Simulation summary

## NH/TiN(111) (1 ML, bulk-continuation N sites), surface Ti atom (bonded to 6 N; 1.1 Å below the surface's top heavy atom; one of 12 alike)
RPBE ΔSCF on r²SCAN+rVV10 geometries results
remark: its lab check passed, but had no case like this; an idealized termination; its calibration, in a metal, may not carry over
EB(Ti 2p3/2) (EF = 0, calibrated to one experimental line): 454.87 eV

## bare C54-phase TiSi₂(001), surface Ti atom (bonded to 8 Si, and to S of the adsorbate; level with the adsorbate-free surface's top heavy atom) beside intact adsorbed EtSH, 0.64 nm⁻² coverage
PBEsol ΔSCF on r²SCAN+rVV10 geometries results
remark: its lab check passed, but had no case like this; the thin slab distorts; the surface is metastable, as it has a lower form; its calibration, in a metal, may not carry over
EB(Ti 2p3/2) (EF = 0, calibrated to one experimental line): 453.83 eV